Q: What does r2SCAN+rVV10//rev-vdW-DF2 give for solid Nd(C2H12B2N)3(thf) (C2H12B2N has SMILES [BH3-][N+]([BH3-])(C)C) (molecular crystal, space group Pca21, 8 formula units per primitive cell, an ordered model of a disordered crystal) (remark: the same calculation in rev-vdW-DF2 missed its lab check on differences between like compounds)?
A: The static sublimation energy (no vibrations) is 134.6 kJ/mol and the sublimation enthalpy at 298 K (estimated as the static energy minus 2RT) is 129.7 kJ/mol.

Task: estimate the rev-vdW-DF2 result for solid Fe(C11H11ClSi) (C11H11ClSi has SMILES C[Si](Cl)(c1ccc[cH-]1)c1ccc[cH-]1) (molecular crystal, space group Cc, Z = 2 per primitive cell) (remark: this method missed its lab check on differences between like compounds; this functional's sublimation energies depend on the pseudopotentials).
Answer: static sublimation energy (no vibrations) 99.4 kJ/mol, sublimation enthalpy at 298 K 94.5 kJ/mol, energy to separate the crystal into unrelaxed molecules 100.7 kJ/mol and energy change of a free molecule on relaxing from its shape in the crystal -1.3 kJ/mol

Q: What does r2SCAN-D4//rev-vdW-DF2 give for solid V(iPr-amd)(C5Me5)Cl (molecular crystal, space group P21/c, 4 formula units per primitive cell) (remark: the same calculation in rev-vdW-DF2 missed its lab check on differences between like compounds)?
A: The static sublimation energy (no vibrations) is 115.8 kJ/mol, the sublimation enthalpy at 298 K (estimated as the static energy minus 2RT) is 110.8 kJ/mol and the D4 dispersion part of the static sublimation energy is 73.8 kJ/mol.

Q: What does PBE0-D4//rev-vdW-DF2 give for solid Fe(C9H10BN6)2 (C9H10BN6 has SMILES c1cnn([BH-](n2cccn2)n2cccn2)c1) (molecular crystal, SG P42/ncm, 4 f.u./primitive cell) (remark: the same calculation in rev-vdW-DF2 missed its lab check on differences between like compounds)?
A: The static sublimation energy (no vibrations) is 138.0 kJ/mol, the sublimation enthalpy at 298 K is 134.1 kJ/mol and the D4 dispersion part of the static sublimation energy is 163.9 kJ/mol.

Task: estimate the r2SCAN+rVV10//rev-vdW-DF2 result for the sublimation Al2(CH2SiMe3)4(OSiMe3)2(s) → Al2(CH2SiMe3)4(OSiMe3)2(g) (CH2SiMe3 has SMILES C[Si](C)(C)[CH2-]) (molecular crystal, P-1 symmetry, primitive-cell Z = 2, hypothetical structure with the In analogue as template) (remark: the same calculation in rev-vdW-DF2 missed its lab check on differences between like compounds).
Answer: static sublimation energy (no vibrations) 155.7 kJ/mol and sublimation enthalpy at 298 K (estimated as the static energy minus 2RT) 150.8 kJ/mol

Task: estimate the rev-vdW-DF2 result for the sublimation 1/2 In2(C7H16NO)2(tBu)4(s) → InC15H34NO(g) (C7H16NO has SMILES CC(C)(C)NCCC[O-]) (hypothetical molecular crystal built by substitution in the Ga analogue's structure, C2/c, 4 f.u. in the primitive cell, crystallographic disorder replaced by an ordered arrangement) (remark: this method missed its lab check on differences between like compounds; this functional's sublimation energies depend on the pseudopotentials).
Answer: static sublimation energy (no vibrations) 130.5 kJ/mol and sublimation enthalpy at 298 K (estimated as the static energy minus 2RT) 125.5 kJ/mol

Task: estimate the rev-vdW-DF2 result for the sublimation of BeCl2 (framework structure, space group I41/acd, 16 formula units per primitive cell) (remark: this method missed its lab check on differences between like compounds; this functional's sublimation energies depend on the pseudopotentials).
Answer: static sublimation energy (no vibrations) 133.5 kJ/mol and sublimation enthalpy at 298 K 130.4 kJ/mol

Task: estimate the PBE0-D4//rev-vdW-DF2 result for solid Ba(C17H29)2(thf) (C17H29 has SMILES CC(C)(C)c1cc(C(C)(C)C)[c-](C(C)(C)C)c1) (molecular crystal, SG P21/c, 4 f.u./primitive cell) (remark: the same calculation in rev-vdW-DF2 missed its lab check on differences between like compounds).
Answer: static sublimation energy (no vibrations) 144.6 kJ/mol, sublimation enthalpy at 298 K (estimated as the static energy minus 2RT) 139.6 kJ/mol and D4 dispersion part of the static sublimation energy 168.7 kJ/mol

Q: What does rev-vdW-DF2 give for solid Dy(C5Me5)2(C5HMe4) (C5HMe4 has SMILES Cc1c(C)c(C)[cH-]c1C) (molecular crystal, SG P-1, 4 f.u./primitive cell) (remark: this method missed its lab check on differences between like compounds; this functional's sublimation energies depend on the pseudopotentials)?
A: The static sublimation energy (no vibrations) is 158.8 kJ/mol, the sublimation enthalpy at 298 K (estimated as the static energy minus 2RT) is 153.8 kJ/mol, the energy to separate the crystal into unrelaxed molecules is 167.6 kJ/mol and the energy change of a free molecule on relaxing from its shape in the crystal is -8.8 kJ/mol.

Task: estimate the r2SCAN-D4//rev-vdW-DF2 result for the sublimation In2(C4H7O3)2(Me)4(s) → In2(C4H7O3)2(Me)4(g) (C4H7O3 has SMILES COC(=O)C(C)[O-]) (molecular crystal, space group P21) (remark: the same calculation in rev-vdW-DF2 missed its lab check on differences between like compounds).
Answer: static sublimation energy (no vibrations) 130.1 kJ/mol, sublimation enthalpy at 298 K 123.0 kJ/mol and D4 dispersion part of the static sublimation energy 74.6 kJ/mol

Task: estimate the r2SCAN+rVV10//rev-vdW-DF2 result for the sublimation Zn2(C17H32N3)2(Et)2(s) → Zn2(C17H32N3)2(Et)2(g) (C17H32N3 has SMILES CCN(CC)C(=NC1CCCCC1)[N-]C1CCCCC1) (molecular crystal, space group P-1) (remark: the same calculation in rev-vdW-DF2 missed its lab check on differences between like compounds).
Answer: static sublimation energy (no vibrations) 208.6 kJ/mol and sublimation enthalpy at 298 K 206.1 kJ/mol

Q: What does r2SCAN-D4//rev-vdW-DF2 give for solid Fe(tBu-dad)2 (molecular crystal, space group Pnma, 4 formula units per primitive cell) (remark: the same calculation in rev-vdW-DF2 missed its lab check on differences between like compounds)?
A: The static sublimation energy (no vibrations) is 112.7 kJ/mol, the sublimation enthalpy at 298 K (estimated as the static energy minus 2RT) is 107.7 kJ/mol and the D4 dispersion part of the static sublimation energy is 81.9 kJ/mol.

Task: estimate the r2SCAN-D4//rev-vdW-DF2 result for solid Re(C13H19)(CO)2 (C13H19 has SMILES C=CCCc1c(C)c(C)c(C)[c-]1C) (molecular crystal, SG P21/c, 4 f.u./primitive cell) (remark: the same calculation in rev-vdW-DF2 missed its lab check on differences between like compounds).
Answer: static sublimation energy (no vibrations) 109.5 kJ/mol, sublimation enthalpy at 298 K (estimated as the static energy minus 2RT) 104.6 kJ/mol and D4 dispersion part of the static sublimation energy 66.5 kJ/mol

Task: estimate the rev-vdW-DF2 result for solid Ti(C6H6NO)2(OtBu)2 (C6H6NO has SMILES [O-]Cc1ccccn1) (molecular crystal, SG P21/c, 8 f.u./primitive cell) (remark: this method missed its lab check on differences between like compounds; this functional's sublimation energies depend on the pseudopotentials).
Answer: static sublimation energy (no vibrations) 148.8 kJ/mol, sublimation enthalpy at 298 K (estimated as the static energy minus 2RT) 143.9 kJ/mol, energy to separate the crystal into unrelaxed molecules 161.8 kJ/mol and energy change of a free molecule on relaxing from its shape in the crystal -12.9 kJ/mol